Computed values

Compound & Space group & Case & Theory & Remark & Result \\
\hline
Pd$_2$GeSi & No. 26 & - & r2SCAN & - & DOS near E$_F$ (about ±0.4 eV) 0.259 states/eV per atom \\
Bi2Te2S & - & sheet & r²SCAN+rVV10 & doubtful: it includes the strain energy of another functional's geometry & ΔE$_f$ -0.31 eV per atom \\